DFT results

1. tetragonal SrAl2Te4 (P4/nbm): derived from HSE06, and from the study of doping limits (r2SCAN, against HSE06's band edges) doping-limit window width 1.90 eV
2. tetragonal AgAu5Ge(1 1 2) surface (P4/mmm): r²SCAN specific surface energy 0.75 J/m²
3. tetragonal HfMn2Ga5(1 1 4) surface (I4/mmm): r²SCAN adsorption energy of the undissociated H2O molecule with the r²SCAN meta-GGA -0.76 eV
4. rhombohedral CoMnO3 (R-3): r²SCAN mean atomic volume 9.5 Å³/atom
5. cubic Ca3GaO(3 1 0) surface (Pm-3m): r²SCAN specific surface energy 0.91 J/m²
6. cubic SmPd3S4 (Pm-3n): r²SCAN mean atomic volume 18.9 Å³/atom
7. rhombohedral Lu2GeTe (R-3m): r2SCAN+rVV10 compression modulus 69 GPa
8. K2Ca2Si2O7 (C2/m): r2SCAN+rVV10 ρ 2.90 g/cm3, energy relative to competing phases -1 meV/atom, cohesive energy per atom 5.78 eV per atom
9. Gd2S3-type Y2O3 (Pnma), Cu on Y's site: the study of a defect (r2SCAN, against HSE06's band edges) formation energy of the defect with the Fermi level at mid-gap, under growth conditions that favour it 1.47 eV
10. triclinic Ba8ZnNi7F32 (P1): r2SCAN+U mean atomic volume 14.6 Å³/atom
11. orthorhombic LaNi4Si(2 2 1) surface (Cmmm), NM calculation: LDA specific surface energy 1.94 J/m²
12. tetragonal YSc5Pd6(1 0 6) surface (P4/mmm): r²SCAN vacuum work function 3.50 eV
13. cubic Pd32C (Pm-3m), NM calculation: r²SCAN ΔEf 0.02 eV per atom
14. Zr5TiN6 (C2/m), dilute Hf solute: r²SCAN E_sol(Hf) -3.13 eV, Hf dissolution enthalpy under solute-saturated conditions -0.19 eV, Hf-induced volume change per dopant atom 3.8 Å3
15. Ni2Si3 (P63/mmc), (10-10) surface, no spin: r²SCAN vacuum work function 4.89 eV
16. 1T-TaSe2 (P-3m1): r2SCAN+D4 G-modulus 27 GPa, tensile modulus 66 GPa
17. AgPtAsS2 (Cmc21), neutral Ag vacancy, Ag-rich: r²SCAN ΔEf 0.50 eV
18. BaCuSe2 (P21/c): r2SCAN+rVV10 theoretical Eg 0.83 eV
19. tetragonal Ir2ZnAl (P4/mmm): r²SCAN theoretical Eg 0.00 eV
20. monoclinic Gd(SO4)F (P21/c): r²SCAN G-modulus 40 GPa, tensile modulus 107 GPa
21. RbNb3O8 (P21/m): DD-r2SCANH with spin-orbit coupling DD-r2SCANH minimum direct gap minus fundamental gap 0.09 eV
22. cubic Mn2FeSi(1 1 0) surface (F-43m): RPBE RPBE-calculated hydrogen adsorption energy ΔE_H* -0.69 eV, RPBE-calculated nitrogen adsorption energy ΔE_N* -1.21 eV, difference in energy of adsorption (H minus N) at the GGA-RPBE level 0.513 eV
23. trigonal CeAgZnAs2 (P3m1): r2SCAN+rVV10 G-modulus 17 GPa, tensile modulus 47 GPa
24. orthorhombic AgZn4(1 1 0) surface (Immm): RPBE (remark: relaxed again to a volume 10% larger than its try's) RPBE-calculated oxygen adsorption energy ΔE_O* 0.41 eV, RPBE adsorption energy of CO -0.01 eV, E_ads(O) − E_ads(CO) (RPBE) 0.42 eV